{"compound": "Ho3GaS6", "space_group": "Cmc2_1, No. 36", "system": "at 300 kelvin", "method": "DFT-r2SCAN", "cubic forces at classical thermal displacements percent of harmonic": 18, "four phonon percent of heat carrying phonons scattering": 5, "tunnelling percent of conductivity": 6}
{"compound": "BaSr2CaSb2O", "space_group": "I4mm, No. 107", "method": "r2SCAN+rVV10", "isochoric specific heat at 298 K [J/(g K)]": 0.272}
{"compound": "chalcopyrite magnesium germanium phosphide", "system": "positive charge carriers (holes)", "method": "PBEsol on HSE06 bands+SOC", "conductivity mass at 300 K (a) [m_e]": 0.60, "conductivity mass at 300 K (c) [m_e]": 0.33}
{"compound": "CaPt(BO3)2", "space_group": "R-3, No. 148", "method": "DFT-r2SCAN", "energy of formation [eV/atom]": -2.23}
{"compound": "BaSn3O4", "space_group": "P-62c, No. 190", "system": "positive charge carriers (holes)", "method": "HSE06+SOC", "Seebeck coefficient at 900 K (doping 1e+18 per cm³) [μV/K]": 693, "Seebeck coefficient at 900 K (doping 1e+19 per cm³) [μV/K]": 495, "Seebeck coefficient at 900 K (doping 1e+20 per cm³) [μV/K]": 298, "Seebeck coefficient at 900 K (doping 1e+21 per cm³) [μV/K]": 116}
{"compound": "pharmacolite (CaHAsO4·2H2O)", "observed": "refractive index 1.589 (pharmacolite, at 589 nm, single listed index)", "method": "DFT-r2SCAN", "refractive indices for light polarised (at θ = 6° from z and φ = 0° from x)": 1.605, "refractive indices for light polarised (at θ = 84° from z and φ = 180° from x)": 1.620, "refractive indices for light polarised (along b)": 1.621}
{"compound": "LiCrS2", "space_group": "P-3m1, No. 164", "method": "DFT-r2SCAN", "net moment [μB/atom]": 0.00}
{"compound": "Ca2RuF8", "space_group": "C2/m, No. 12", "method": "r2SCAN and HSE06", "static permittivity": 6.5}
{"compound": "vacancy-ordered double perovskite rubidium hexabromopalladate", "method": "r2SCAN+rVV10", "isochoric specific heat at 298 K [J/(g K)]": 0.288}
{"compound": "Ca2AgSi3", "space_group": "Fmmm, No. 69", "system": "free carriers (electrons)", "method": "HSE06+SOC", "Seebeck coefficient at 600 K (doping 1e+18 per cm³) [μV/K]": -6, "Seebeck coefficient at 600 K (doping 1e+19 per cm³) [μV/K]": -6, "Seebeck coefficient at 600 K (doping 1e+20 per cm³) [μV/K]": -6, "Seebeck coefficient at 600 K (doping 1e+21 per cm³) [μV/K]": -11}
{"compound": "PtS4F", "space_group": "P-1, No. 2", "method": "r2SCAN+SOC", "undoped Seebeck coefficient with scattering by density of states (900 K) [μV/K]": 351}
{"compound": "MnV2O5", "space_group": "Cmcm", "method": "r2SCAN+U", "highest phonon frequency [cm-1]": 794, "mean phonon frequency [cm-1]": 374, "Debye temperature of the mean phonon frequency [K]": 718, "widest phonon gap [cm-1]": 0, "zero point energy [meV/atom]": 69.6, "isochoric specific heat at 298 K [J/(g K)]": 0.635}